crystal	symmetry	system	theory	remark	result
cadmium tin oxide CdSnO2	P2_1/m, monoclinic	-	r2SCAN+D3(BJ)	-	volume 17 Å3/atom
Mg2Al5 intermetallic	C2/m, monoclinic	-	LDA	-	density of states within about 0.2 eV of the Fermi energy 0.424 states/eV per atom
AsCl2CsSr2	P-6m2, hexagonal	-	MACE-MPA-0 (machine-learned potential)	-	C44 7.62 GPa
VMn2Al intermetallic	Pm-3m, cubic	-	LDA	doubtful: it includes the strain energy of another functional's geometry	enthalpy of formation -0.3 eV/atom
BInSb2	P3m1, trigonal	-	PET-OMat-S (machine-learned potential)	-	arithmetic mean of the Voigt and Reuss shear moduli 15.70 GPa; Young's modulus E in the Hill approximation 42.51 GPa; C11 61.23 GPa; C12 28.76 GPa; C13 50.94 GPa; C33 92.54 GPa
HfTiS4	P21/m	-	PBEsol	-	enthalpy of formation -1.4 eV/atom
CaPd2Ge2	I4/mmm	-	r2SCAN	-	density of states within about 0.2 eV of the Fermi energy 0.483 states/eV per atom
hafnium zirconium carbide HfZr3C4	Pm-3m, cubic	uniaxial [111] strain of +2%	SevenNet-0 (machine-learned potential)	-	strain energy per atom 5.163 meV atom⁻¹; longitudinal stress in uniaxial tension (+) or compression (−) 6.422 GPa